formula & symmetry & system & theory & remark & density of states within about 0.4 eV of the Fermi level [states/eV per atom] \\
\hline
HfMoSi₂C₄ & No. 156 & point defect W_Mo, site fraction 1/4 & DFT (PBEsol) & - & 0.268 \\
Pd₃Cu & No. 139 & point defect Va_Cu[0], 32-atom supercell & DFT (PBEsol) & doubtful & 1.097 \\
CaFe₂PAs & No. 107 & point defect As_P[0], 25-atom supercell & DFT-LDA & - & 0.565 \\
TaSnS₂ & No. 194 & point defect Va_Sn[0], 32-atom supercell & PW91 & - & 0.375 \\
ZrMo2 & I41/amd & Sc substituting for Zr, under -0.8% of biaxial strain in the (001) plane, 25% Sc & PBEsol+SOC & - & 0.698 \\
HfSTe & No. 156 & point defect Va_Te[0] (site 4 of 4), 36-atom supercell & DFT (PBEsol) & - & 0.354 \\
ZrSnS₂Se₂ & No. 10 & point defect P_Se, site fraction 1/8 & PBE+D3(BJ) & doubtful & 0.239 \\
copper monoxide (CuO) & No. 131 & +1% biaxial strain in the (001) plane & revPBE+D3(BJ) & - & 0.574 \\